First-principles data

At the HSE06 ΔSCF on r2SCAN geometries level, an In atom (with a share of the trapped electrons; neighbours O at 2.19, 2.33, 2.37 and 2.40 Å; nearest metal Zn at 2.68 Å; 2.04 Å from the defect) at an O vacancy holding one H (charge -1; as H on metal; the missing O was bonded to 1 In, 1 Ga and 2 Zn; nearest metals Ga at 2.0 Å, In at 2.1 Å, Zn at 2.3 Å, Zn at 2.4 Å and In at 3.6 Å) in amorphous-phase InGaZnO<sub>4</sub> (remark: not checked against measurements; a learned potential made the glass; it may ionize in a larger cell; metals trap two of the electrons, and in HSE06 such forms are almost never as stable as charge +1; without the cell's charged background, about 0.2 eV higher per unit of positive charge) shows an In 3d XPS binding energy shift vs. the mean over In atoms in the defect-free film of -0.47 eV.